Formula, Space group, System, Method, Calculated band gap E_g [eV]
hexagonal CaYPt₄In₂, P6̄m2, "(112̄0) face, 9.1 Å slab", r²SCAN, 0.00